Calculated properties

PET-MAD-S 1.6 (machine-learned potential) gives a neutral interstitial H atom (H_i) in Cu2Al3 in P-3m1 (30-atom cell, Al-rich) a formation enthalpy of 0.94 eV.
DFT-PBE predicts that a neutral C vacancy (next to 2 Nb and 4 Ta) in TaNbCN in Pmm2 (32-atom cell, from the pure elements) has a formation enthalpy of 1.66 eV.
DFT-PBE predicts that GeSi3O8 in Immm has a lattice constant a of 5.497 angstrom, a b-axis length of 6.050 angstrom and a c lattice constant of 6.104 angstrom.
DFT-r2SCAN predicts that ordered W0.5Mo0.5SSe in Pm (remark: doubtful: it includes the strain energy of another functional's geometry) has a formation energy per atom of -0.81 eV per atom.
DFT-PBE gives N substituting for C (site 1 of 6) in MoSi2C3 in P3m1 (1 in 24) a ΔE_sub of -1.53 eV.
MACE-MPA-0+D3(BJ) (machine-learned potential) predicts that a neutral Te vacancy (site 1 of 2) in Cd5S2SeTe2 in Cm (30-atom cell, from the pure elements) has a formation enthalpy of 2.02 eV.
HSE06@PBE gives TeO2 in P43212 a calculated largest gap near E_F of 3.906 eV and a calculated energy of the lowest unoccupied state relative to the highest occupied state of 3.906 eV. Experiment gives TeO2 (P43212) an optical gap of 3.75 eV (α).
vdW-DF-cx gives the PtPdSi2(010) surface in P2_1/m (5.3 Å film) a N(E) within ~0.2 eV of E_F of 0.390 states/eV per atom.